First-principles data

Task: estimate the r2SCAN+rVV10 result for Co₃In₃P₄ (cobalt indium phosphide) (Im3̄m).
Answer: average volume per atom 14.9 Å3/atom